Computed values

[rev-vdW-DF2] EtSH adsorbed on Mo(110), with half a layer of O in threefold hollows (2×1), adsorbed as the whole molecule, 0.89 per square nanometre (remark: at best metastable, as a reacted form is lower in r2SCAN+rVV10): length of the shortest adsorbate-to-surface S-Mo bond = 2.45 Å